First-principles data

Ba2SrReO6 (R-3, rhombohedral) by DFT-HSE06 → calculated direct band gap 1.40 eV
SrIn2Al2 (I4/mmm, tetragonal) by DFT-r2SCAN → G-modulus 24.8 GPa, elastic modulus 63.9 GPa, Poisson ratio 0.29, theoretical density 4.84 g cm⁻³, bulk modulus of elasticity 49.5 GPa, elastic anisotropy index Aᵁ 0.70